DFT results

With HISS, we obtain for O vacancy in the vicinity of the a-Al2O3/a-HfO2 interface (5.1 Å into the amorphous Al2O3 from interface 2, at a site bonded to 3 Al) (remark: one site in one model; a metastable level in HSE06; not converged with the cell's size; a lower structure may be missing; the same calculation in HSE06 missed its lab check) a transition level above valence band of amorphous HfO2 (+2/+1) of 4.21 eV. Calculations on interstitial-type H defect near the boundary of non-crystalline HfO2 on non-crystalline SiO2 (2.5 Å into the amorphous SiO2 from interface 2, bonded to 1 O at charge +1, bonded to 1 Si at charge -1) with r2SCAN (remark: one site in one model; a metastable level in HSE06; includes a wider rearrangement of the stack; the H stays a proton, with its electrons on the stack's own atoms; not converged with the cell's size; the same calculation in HSE06 missed its lab check) yield a transition level above valence band of amorphous HfO2 (0/-1) of 1.43 eV.